Calculated properties

The (001) surface of Cd2Mn3O8 (C2/m) (ending in Cd over 2 O, from the bulk band edges) was studied in r²SCAN+U, where its electron affinity equals 4.13 eV.

An Al–Mg defect pair (Al(Si)–Mg(Si)) in β-Si3N4 (P6_3/m) was studied in PBE0 (remark: the host may rearrange around Al_Si–Mg_Si(+1)), where its transition level ε(0/+) measured from the VBM equals 0.39 eV.